Computed values

Q: What does LAK give for Cs4Au7Sn2 in R-3m (r2SCAN structure)?
A: The ballistic conductance per unit area across the (0001) plane is 0.193 ×10¹⁵ S/m², the ballistic conductance per unit area across the (10-10) plane is 0.129 ×10¹⁵ S/m², the ballistic conductance per unit area across the (11-20) plane is 0.126 ×10¹⁵ S/m² and the ballistic conductance per unit area across the (10-11) plane is 0.133 ×10¹⁵ S/m².

Q: What does LAK give for tetragonal niobium silicide Nb3Si2 in P4/mbm (r²SCAN geometry)?
A: The ballistic conductance per unit area across the (001) plane is 0.433 ×10¹⁵ S/m², the ballistic conductance per unit area across the (100) plane is 0.632 ×10¹⁵ S/m², the ballistic conductance per unit area across the (110) plane is 0.603 ×10¹⁵ S/m², the ballistic conductance per unit area across the (101) plane is 0.494 ×10¹⁵ S/m² and the ballistic conductance per unit area across the (111) plane is 0.521 ×10¹⁵ S/m².

Task: estimate the LAK result for orthorhombic yttrium platinum silicide YPt2Si in Pnma (r2SCAN-optimized geometry, lattice parameters a > b > c).
Answer: ballistic conductance per unit area across the (111) plane 0.317 ×10¹⁵ S/m²

Task: estimate the hybrid DFT (HSE06) result for orthorhombic yttrium aluminum carbide Y3AlC3 in Pmma (structure optimized with r2SCAN, axes chosen so that c > a > b) (remark: without dispersion, so weakly bound layers or chains may lie too far apart).
Answer: ballistic conductance per unit area across the (111) plane 0.338 ×10¹⁵ S/m²